[vdW-DF-C09] Mg₄ZnGa (P4/mmm, #123), (110)-oriented surface, t_film = 6.9 Å: work function Φ = 3.42 eV
[HSE06 hybrid DFT] YScAu2Ga2, (11-20) film, about 9 Å thick, with Cu for the outermost Au: work function Φ = 4.12 eV
[DFT (PBEsol)] ordered Hf₁.₅Zr₀.₅BiAs (P3m1, #156), (11-20)-oriented surface, t_film = 9.8 Å: work function Φ = 4.03 eV
[DFT-LDA] ordered Ta₀.₅Nb₀.₅W₀.₅Mo₀.₅ (P4mm, #99), (110)-oriented surface, t_film = 11.3 Å: work function Φ = 4.81 eV
[r²SCAN+SOC] Sr₃PdP₄ (Immm, #71), (100)-oriented surface, t_film = 11.5 Å: work function Φ = 3.48 eV
[r²SCAN+D3(BJ)-ATM] corundum-type vanadium sesquioxide (R-3c, #167), (11-20)-oriented surface, t_film = 9.5 Å: work function Φ = 4.08 eV [experiment: V2O3 (R-3c): work function = 4.9 eV (average for clean surface)]
[vdW-DF-C09] Ti3Ta2C4 (C2/m), (001) surface, 6.5 Å film: work function Φ = 3.40 eV
[HSE06 hybrid DFT] Cr₄Ni (Fmmm, #69), (010)-oriented surface, t_film = 7.7 Å: work function Φ = 4.78 eV
[r2SCAN meta-GGA] Mn₆Rh₅Pd (Cmmm, #65), (010)-oriented surface, t_film = 12.7 Å: work function Φ = 4.44 eV
[HSE06 hybrid DFT] ZnInGa, thin film exposing the (001) face, thickness: approx. 12 Å, indexing: ordered cell, substitution: Al for outermost Ga (remark: doubtful): work function Φ = 3.76 eV
[rMS-RPBEl] HfTaB₄ (P6/mmm, #191), (11-20)-oriented surface, t_film = 6.2 Å: work function Φ = 4.51 eV
[DFT (PBEsol)] ScRuCoP2 (I-4m2), (100) surface, 7.6 Å film: work function Φ = 4.49 eV
[r²SCAN+D3(BJ)] CaRhAsF (P4/nmm), (100) surface, 10.0 Å film: work function Φ = 3.70 eV
[DFT (PBEsol)] Mg3YSc3, (0001) film, about 13 Å thick (on the ordered crystal's own axes), with Cd for the outermost Mg: work function Φ = 3.74 eV
[DFT (PBEsol)] Hf3Zr2C2N3 (I4mm), (110) surface, 6.8 Å film: work function Φ = 2.79 eV
[DFT (PBEsol)] La5P4As, (001) film, about 11 Å thick ({110} on the underlying cubic axes), with Sc for the outermost La: work function Φ = 4.40 eV
[DFT (PBEsol)] NbCoCuIn (F-43m), (110) surface, 10.8 Å film: work function Φ = 4.53 eV
[r2SCAN meta-GGA] Mo₂GaC, thin film exposing the (10-10) face, ≈8 Å thick, Ga → In substitution at the outermost Ga sites: work function Φ = 4.28 eV
[r2SCAN meta-GGA] TiNbV (P4/nmm, #129), (110)-oriented surface, t_film = 4.5 Å: work function Φ = 4.40 eV
[DFT (PBEsol)] Ru₂CuAl₃, thin film exposing the (010) face, parent-cubic {110} orientation, thickness of about 12 Å, with replacement of the outermost ruthenium by tungsten: work function Φ = 4.67 eV
[DFT (PBEsol)] ScSbSe (P4/nmm, #129), (110)-oriented surface, t_film = 10.7 Å: work function Φ = 3.76 eV
[DFT (PBEsol)] NiCu₄Al₂ (Cm, #8), (010)-oriented surface, t_film = 5.4 Å: work function Φ = 4.47 eV
[HSE06 hybrid DFT] Sc₄InGeC₂ (P-6m2, #187), (11-20)-oriented surface, t_film = 8.2 Å: work function Φ = 2.91 eV
[HSE06 hybrid DFT] LaRhP (I4₁md, #109), (110)-oriented surface, t_film = 7.2 Å: work function Φ = 3.31 eV